Relaxed structures from a DFT study of Mg at the Σ13 (510)[001] symmetric tilt grain boundary in fcc Cu

They can include metastable forms and reference structures, such as a clean host or a free molecule. Learned potentials proposed many of the starting structures, and made any amorphous part.

A bicrystal and its third vector (Cu203Mg), relaxed in r2SCAN:
204
Lattice="10.727 0 0 0 9.1162 0 0 0 24.3798" pbc="T T T"
Cu 2.687 0.598 0.001
Cu 6.264 0.599 0.001
Cu 9.837 0.599 0.001
Cu 0.899 4.282 0.001
Cu 4.475 4.282 0.001
Cu 8.05 4.283 0.001
Cu 2.687 6.123 0.001
Cu 6.263 6.122 0.001
Cu 9.838 6.122 0.001
Cu 0.898 7.958 0.001
Cu 4.475 7.958 0.001
Cu 8.05 7.958 0.001
Cu 2.687 2.711 1.158
Cu 6.262 2.711 1.159
Cu 9.838 2.711 1.159
Cu 0.898 0.909 1.521
Cu 4.475 0.909 1.521
Cu 8.05 0.91 1.523
Cu 2.687 8.116 1.773
Cu 6.262 8.117 1.774
Cu 9.838 8.117 1.774
Cu 0.899 6.391 1.905
Cu 4.474 6.391 1.905
Cu 8.05 6.391 1.906
Cu 2.687 4.802 2.25
Cu 6.262 4.802 2.252
Cu 9.838 4.802 2.252
Cu 0.9 3.071 2.754
Cu 4.473 3.071 2.754
Cu 8.05 3.072 2.755
Cu 2.687 1.21 3.16
Cu 6.261 1.21 3.162
Cu 9.84 1.21 3.162
Cu 0.901 8.512 3.495
Cu 4.473 8.512 3.495
Cu 8.05 8.512 3.495
Cu 2.687 6.782 3.817
Cu 6.26 6.782 3.816
Cu 9.84 6.782 3.816
Cu 0.901 5.111 4.12
Cu 4.472 5.111 4.12
Cu 8.05 5.113 4.12
Cu 2.687 3.376 4.465
Cu 6.259 3.377 4.461
Cu 9.841 3.377 4.461
Cu 0.903 1.585 4.842
Cu 4.471 1.585 4.842
Cu 8.05 1.583 4.838
Cu 2.687 8.913 5.225
Cu 6.258 8.913 5.222
Cu 9.842 8.913 5.222
Cu 0.903 7.157 5.604
Cu 4.47 7.157 5.604
Cu 8.05 7.159 5.598
Cu 2.687 5.418 5.941
Cu 6.257 5.418 5.933
Cu 9.844 5.418 5.933
Cu 0.902 3.691 6.244
Cu 4.471 3.691 6.244
Cu 8.05 3.686 6.231
Cu 2.687 1.954 6.581
Cu 6.259 1.952 6.567
Cu 9.841 1.952 6.567
Cu 0.904 0.199 6.949
Cu 4.47 0.199 6.949
Cu 8.05 0.199 6.939
Cu 2.687 7.522 7.337
Cu 6.258 7.53 7.323
Cu 9.843 7.53 7.323
Cu 0.902 5.734 7.72
Cu 4.472 5.734 7.72
Cu 8.05 5.728 7.686
Cu 2.687 4.005 8.071
Cu 6.265 3.993 8.051
Cu 9.835 3.993 8.051
Cu 0.9 2.326 8.364
Cu 4.473 2.326 8.364
Cu 8.05 2.323 8.354
Cu 2.687 0.585 8.69
Cu 6.263 0.598 8.669
Cu 9.838 0.598 8.669
Cu 0.9 7.905 9.014
Cu 4.473 7.905 9.014
Cu 8.05 7.896 8.995
Cu 6.29 6.046 9.392
Cu 9.81 6.046 9.391
Cu 2.687 6.045 9.455
Cu 0.877 4.312 9.931
Cu 4.497 4.312 9.931
Cu 8.05 4.303 9.921
Cu 2.687 2.699 10.26
Cu 6.272 2.705 10.27
Cu 9.829 2.705 10.27
Cu 0.892 0.982 10.404
Cu 4.482 0.982 10.404
Cu 8.05 0.983 10.398
Cu 6.284 8.221 10.641
Cu 9.817 8.221 10.641
Cu 2.687 8.183 10.689
Cu 0.806 6.435 11.012
Cu 4.567 6.435 11.012
Cu 8.05 6.391 11.029
Cu 6.296 1.138 12.191
Cu 9.804 1.138 12.191
Cu 2.687 1.153 12.191
Cu 0.841 2.904 12.191
Cu 4.533 2.904 12.191
Cu 8.05 2.996 12.191
Cu 6.242 4.811 12.19
Cu 9.858 4.811 12.191
Mg 2.687 4.859 12.191
Cu 0.874 8.524 12.191
Cu 4.499 8.524 12.191
Cu 8.05 8.497 12.191
Cu 0.806 6.435 13.37
Cu 4.567 6.435 13.37
Cu 8.05 6.391 13.353
Cu 2.687 8.183 13.693
Cu 6.284 8.221 13.741
Cu 9.817 8.221 13.741
Cu 0.892 0.982 13.978
Cu 4.482 0.982 13.978
Cu 8.05 0.983 13.984
Cu 2.687 2.699 14.122
Cu 6.272 2.705 14.112
Cu 9.829 2.705 14.112
Cu 0.877 4.312 14.451
Cu 4.496 4.312 14.451
Cu 8.05 4.303 14.461
Cu 2.687 6.045 14.927
Cu 6.29 6.046 14.99
Cu 9.81 6.046 14.99
Cu 0.9 7.905 15.368
Cu 4.473 7.905 15.368
Cu 8.05 7.896 15.387
Cu 2.687 0.585 15.692
Cu 6.263 0.598 15.713
Cu 9.838 0.598 15.713
Cu 0.9 2.326 16.018
Cu 4.473 2.326 16.018
Cu 8.05 2.323 16.027
Cu 2.687 4.004 16.311
Cu 6.265 3.993 16.331
Cu 9.835 3.993 16.331
Cu 0.902 5.734 16.662
Cu 4.472 5.734 16.662
Cu 8.05 5.728 16.696
Cu 2.687 7.522 17.045
Cu 6.258 7.53 17.059
Cu 9.843 7.53 17.059
Cu 0.904 0.199 17.433
Cu 4.47 0.199 17.433
Cu 8.05 0.199 17.443
Cu 2.687 1.954 17.801
Cu 6.259 1.952 17.815
Cu 9.841 1.952 17.815
Cu 0.902 3.691 18.138
Cu 4.471 3.691 18.138
Cu 8.05 3.686 18.151
Cu 2.687 5.418 18.441
Cu 6.257 5.418 18.449
Cu 9.844 5.418 18.449
Cu 0.903 7.157 18.778
Cu 4.47 7.157 18.778
Cu 8.05 7.159 18.784
Cu 2.687 8.913 19.157
Cu 6.258 8.913 19.16
Cu 9.842 8.913 19.16
Cu 0.903 1.585 19.54
Cu 4.471 1.585 19.54
Cu 8.05 1.583 19.544
Cu 2.687 3.376 19.917
Cu 6.259 3.377 19.921
Cu 9.841 3.377 19.92
Cu 0.901 5.111 20.262
Cu 4.472 5.111 20.262
Cu 8.05 5.112 20.261
Cu 2.687 6.782 20.565
Cu 6.26 6.782 20.566
Cu 9.84 6.782 20.566
Cu 0.901 8.512 20.887
Cu 4.473 8.512 20.887
Cu 8.05 8.512 20.887
Cu 2.687 1.21 21.222
Cu 6.26 1.21 21.22
Cu 9.84 1.21 21.22
Cu 0.9 3.071 21.628
Cu 4.473 3.071 21.628
Cu 8.05 3.072 21.627
Cu 2.687 4.802 22.132
Cu 6.262 4.802 22.13
Cu 9.838 4.802 22.13
Cu 0.899 6.391 22.477
Cu 4.474 6.391 22.477
Cu 8.05 6.391 22.476
Cu 2.687 8.116 22.609
Cu 6.262 8.117 22.607
Cu 9.838 8.117 22.607
Cu 0.898 0.909 22.861
Cu 4.475 0.909 22.861
Cu 8.05 0.91 22.859
Cu 2.687 2.711 23.224
Cu 6.262 2.711 23.223
Cu 9.838 2.711 23.223

A bicrystal and its third vector (Cu67Mg), relaxed in r2SCAN:
68
Lattice="3.5757 0 0 0 9.1162 -0.0001 -0.0001 -0.0002 24.4422" pbc="T T T"
Cu 2.685 0.604 0.001
Cu 0.897 4.288 0.005
Cu 2.685 6.128 0.001
Cu 0.897 7.964 0.001
Cu 2.685 2.717 1.158
Cu 0.897 0.915 1.521
Cu 2.685 8.122 1.774
Cu 0.897 6.397 1.906
Cu 2.685 4.808 2.252
Cu 0.897 3.078 2.753
Cu 2.685 1.216 3.159
Cu 0.897 8.517 3.494
Cu 2.685 6.787 3.817
Cu 0.897 5.116 4.121
Cu 2.685 3.382 4.462
Cu 0.897 1.592 4.839
Cu 2.685 8.92 5.219
Cu 0.897 7.162 5.601
Cu 2.685 5.42 5.936
Cu 0.897 3.694 6.242
Cu 2.685 1.96 6.573
Cu 0.897 0.206 6.938
Cu 2.685 7.53 7.32
Cu 0.897 5.735 7.708
Cu 2.685 4 8.064
Cu 0.897 2.326 8.366
Cu 2.685 0.593 8.667
Cu 0.897 7.912 8.994
Cu 2.685 6.058 9.411
Cu 0.897 4.317 9.934
Cu 2.685 2.682 10.267
Cu 0.897 0.966 10.401
Cu 2.685 8.227 10.661
Cu 0.898 6.478 11.013
Cu 2.685 1.123 12.222
Cu 0.897 2.824 12.223
Mg 2.685 4.826 12.221
Cu 0.897 8.531 12.222
Cu 0.898 6.478 13.43
Cu 2.685 8.226 13.783
Cu 0.897 0.966 14.043
Cu 2.685 2.681 14.177
Cu 0.897 4.317 14.51
Cu 2.685 6.058 15.033
Cu 0.897 7.912 15.45
Cu 2.685 0.592 15.777
Cu 0.897 2.326 16.078
Cu 2.685 4 16.38
Cu 0.897 5.735 16.737
Cu 2.685 7.531 17.124
Cu 0.897 0.207 17.506
Cu 2.685 1.96 17.872
Cu 0.897 3.694 18.202
Cu 2.685 5.42 18.508
Cu 0.897 7.162 18.843
Cu 2.685 8.92 19.225
Cu 0.897 1.592 19.606
Cu 2.685 3.382 19.982
Cu 0.897 5.116 20.323
Cu 2.685 6.786 20.627
Cu 0.897 8.518 20.95
Cu 2.685 1.217 21.285
Cu 0.897 3.078 21.692
Cu 2.685 4.808 22.192
Cu 0.897 6.397 22.538
Cu 2.685 8.122 22.67
Cu 0.897 0.915 22.924
Cu 2.685 2.718 23.287
